DFT results

With RPBE ΔSCF on r2SCAN+rVV10 geometries, we obtain for a C atom (bonded to 2 H, C and Si) of intact adsorbed Si(nPr)Cl3 on Ru(0001)-(2×2) with 0.25 ML of O in hcp sites (at a coverage of 0.99/nm²) (remark: its lab check passed, but had no case like this; at best metastable, as a reacted form is lower) a core-level C 1s binding energy (from the Fermi level, calibrated to one measured line) of 284.51 eV.
Calculations on a C atom (in a molecule with no bond to the surface; bonded to H, 2 C and Ru; C-C 1.42 Å, C-Ru 2.22 Å; one of 6 alike) of intact adsorbed (benzene)(1,3-cyclohexadiene)ruthenium on amorphous SiO2 with 4.1 OH per nm² (coverage 0.69 per nm²) with HSE06 ΔSCF on r2SCAN+rVV10 geometries (remark: its lab check passed, but had no case like this; one small patch, and a learned potential made the glass; the surface is metastable, as it has a lower form) yield a core-level C 1s binding energy (from the vacuum level of the adsorbate-free surface, calibrated to one measured line) of 290.24 eV.
Calculations on a C atom (in C11H13Hf; bonded to H, 2 C and Hf; one of 9 alike) of reacted HfCp2Me2 (split into C11H13Hf (on Mo) and CH3 (on Mo)) on bare Mo(110) (coverage 0.89 per nm²) with PBEsol ΔSCF on r2SCAN+rVV10 geometries (remark: its lab check passed, but had no case like this; other products may be lower) yield a core-level C 1s binding energy (from the Fermi level, calibrated to one measured line) of 284.78 eV.
With r2SCAN ΔSCF on r2SCAN+rVV10 geometries, we obtain for a C atom (in C2H6Al; bonded to 3 H and Al) of reacted AlMe3 (split into C2H6Al (on Al and O) and CH3 (on Al)) on clean amorphous Al₂O₃ surface (at a coverage of 0.90/nm²) (remark: its lab check passed, but had no case like this; one small patch, and a learned potential made the glass; other products may be lower) a core-level C 1s binding energy (from the vacuum level of the adsorbate-free surface, calibrated to one measured line) of 289.76 eV.
With r2SCAN ΔSCF on r2SCAN+rVV10 geometries, we obtain for a C atom (in C2H10HfN3; bonded to 3 H and N; one of 2 alike) of the adsorbed product of the step N-Hf(NH2)(NMe2)2* + NH3 → N-Hf(NH2)2(NMe2)* + HNMe2 (earlier: Hf(NMe2)4 binds at N-H and loses NMe2 as HNMe2, then NH3 replaces the grafted group's NMe2 with NH2, releasing HNMe2) on β-Si₃N₄(0001) termination carrying 6.0 NH₂ + 6.0 NH per nm² (at a coverage of 0.67/nm²) (remark: its lab check passed, but had no case like this; the product may have lower forms) a core-level C 1s binding energy (from the vacuum level of the adsorbate-free surface, calibrated to one measured line) of 289.14 eV.
With HSE06 ΔSCF on r2SCAN+rVV10 geometries, we obtain for a C atom (bonded to 3 H and C; one of 4 alike) of gaseous bis(acetylacetonato)nickel (Ni(acac)2) (isolated molecule) (remark: its lab check passed, but lacked some of these elements) a core-level C 1s binding energy (from the vacuum level, calibrated to one measured line) of 290.60 eV and a core-level C 1s binding-energy shift (relative to C bonded to 4 H in gaseous CH4) of -0.24 eV.
With PBEsol ΔSCF on r2SCAN+rVV10 geometries, we obtain for a C atom (bonded to H, 2 C and Zr; one of 5 alike) of intact adsorbed ZrCp(NMe2)3 on amorphous InGaZnO4 with 6.9 OH per nm² (coverage 0.86 per nm²) (remark: its lab check passed, but had no case like this; one small patch, and a learned potential made the glass; the surface is metastable, as it has a lower form; at best metastable, as a reacted form is lower) a core-level C 1s binding energy (from the vacuum level of the adsorbate-free surface, calibrated to one measured line) of 290.02 eV.
Calculations on a C atom (in C3H9Si; bonded to 3 H and Si; one of 2 alike) of reacted SiMe3Cl (split into C3H9Si (on N and Ti) and Cl (on Ti)) on clean (100)-oriented TiN surface (at a coverage of 0.86/nm²) with PBEsol ΔSCF on r2SCAN+rVV10 geometries (remark: its lab check passed, but had no case like this; other products may be lower) yield a core-level C 1s binding energy (from the Fermi level, calibrated to one measured line) of 285.06 eV.
With RPBE ΔSCF on r2SCAN+rVV10 geometries, we obtain for a C atom (bonded to H, O and C) of gaseous butanal (gas phase, single molecule) a core-level C 1s binding energy (from the vacuum level, calibrated to one measured line) of 293.44 eV and a core-level C 1s binding-energy shift (relative to C bonded to 4 H in gaseous CH4) of 2.60 eV.
Calculations on a C atom (bonded to 3 H and F) of intact adsorbed CH3F on bare Si(100), with buckled dimers (p(2×2)) (coverage 0.85 per nm²) with HSE06 ΔSCF on r2SCAN+rVV10 geometries (remark: less sure, as electrons probably drifted into a level that the hole pulls down) yield a core-level C 1s binding energy (from the vacuum level of the adsorbate-free surface, calibrated to one measured line) of 292.60 eV.
With r2SCAN ΔSCF on r2SCAN+rVV10 geometries, we obtain for a C atom (in C8H10O2Ru; bonded to 3 H and C; one of 2 alike) of reacted tricarbonyl(2,3-dimethylbutadiene)ruthenium (split into C8H10O2Ru (on Al and Ru) and CO (on Ru)) on clean (110)-oriented RuAl surface (at a coverage of 1.00/nm²) (remark: its lab check passed, but had no case like this; other products may be lower; a charge-transfer final state, so the main line may lie higher) a core-level C 1s binding energy (from the Fermi level, calibrated to one measured line) of 284.65 eV.
Calculations on a C atom (in C3H8HfN; bonded to 2 H, N and C) of the adsorbed product of the step O-H* + (O)2Hf(NEtMe)2* → (O)3Hf(NEtMe)* + HNEtMe (earlier: Hf(NEtMe)4 binds at O-H and loses NEtMe as HNEtMe, then the grafted group loses NEtMe as HNEtMe to another O-H) on hydroxylated monoclinic HfO2(-111), with 2.3 terminal OH and 2.3 bridging OH per nm² (coverage 0.76 per nm²) with r2SCAN ΔSCF on r2SCAN+rVV10 geometries (remark: its lab check passed, but had no case like this; the product may have lower forms) yield a core-level C 1s binding energy (from the vacuum level of the adsorbate-free surface, calibrated to one measured line) of 290.84 eV.
With r2SCAN ΔSCF on r2SCAN+rVV10 geometries, we obtain for a C atom (bonded to H and 2 C, and to Ta of the surface) of intact adsorbed acetylacetone (enol) on bare cubic TaN(100), distorted (coverage 0.65 per nm²) (remark: its lab check passed, but had no case like this; the thin slab distorts; the surface is metastable, as it has a lower form; the slab is probably too thin, so it may be 0.4 eV off; at best metastable, as a reacted form is lower) a core-level C 1s binding energy (from the Fermi level, calibrated to one measured line) of 284.75 eV.
With PBEsol ΔSCF on r2SCAN+rVV10 geometries, we obtain for a C atom (bonded to 3 H and Zn) of intact adsorbed ZnMe2 on bare NiSi(010), in the setting Pnma, whose b is the shortest axis (coverage 0.89 per nm²) (remark: its lab check passed, but had no case like this; the thin slab distorts; the surface is metastable, as it has a lower form; at best metastable, as a reacted form is lower) a core-level C 1s binding energy (from the Fermi level, calibrated to one measured line) of 282.88 eV.
Calculations on a C atom (bonded to H and 2 C; one of 2 alike) of gaseous bis(hexafluoroacetylacetonato)palladium (Pd(hfac)2) (gas phase, single molecule) with HSE06 ΔSCF on r2SCAN+rVV10 geometries (remark: its lab check passed, but lacked some of these elements) yield a core-level C 1s binding energy (from the vacuum level, calibrated to one measured line) of 291.36 eV and a core-level C 1s binding-energy shift (relative to C bonded to 4 H in gaseous CH4) of 0.52 eV.
Calculations on a C atom (bonded to H and 2 C; the 2nd highest in binding energy of 3 such) of gaseous ethylbenzene (PhEt) (isolated molecule) with r2SCAN ΔSCF on r2SCAN+rVV10 geometries yield a core-level C 1s binding energy (from the vacuum level, calibrated to one measured line) of 290.02 eV, a core-level C 1s binding-energy shift (relative to C bonded to 4 H in gaseous CH4) of -0.82 eV, an initial-state part of the C 1s shift (relative to C bonded to 4 H in gaseous CH4) of 0.60 eV and a final-state (screening) part of the C 1s shift (relative to C bonded to 4 H in gaseous CH4) of -1.42 eV.
With RPBE ΔSCF on r2SCAN+rVV10 geometries, we obtain for a C atom (bonded to H and 2 C, and to Ir of the surface) of intact adsorbed MgCp2 on Ir(111)-(2×2) with 0.25 ML of O in fcc sites (at a coverage of 0.98/nm²) (remark: its lab check passed, but had no case like this; partly dissociated, with a bond stretched by over 18%) a core-level C 1s binding energy (from the Fermi level, calibrated to one measured line) of 283.78 eV.
With r2SCAN ΔSCF on r2SCAN+rVV10 geometries, we obtain for a C atom (bonded to 2 H, C and S) of intact adsorbed HexSH on bare W(110) (coverage 0.88 per nm²) (remark: its lab check passed, but had no case like this; at best metastable, as a reacted form is lower) a core-level C 1s binding energy (from the Fermi level, calibrated to one measured line) of 285.00 eV.